DFT results

Compound	Case	Method	Remark	Electric quadrupole coupling constant C_Q of the O-17 nucleus [MHz]	Quadrupolar asymmetry
a-InGaZnO₄ (low density, 5.24 g/cc)	O atom (bonded to 3 In at 2.05 to 2.12 Å), no defects, quench #5	r²SCAN	such values missed their lab check; a learned potential made the glass	2.72	0.26